DFT results

We ran r²SCAN+rVV10 on the Sr-Pd-Au-Bi compound Sr2Pd3AuBi4 [P-4m2] and found that its states at the Fermi level is 0.41 per eV per atom.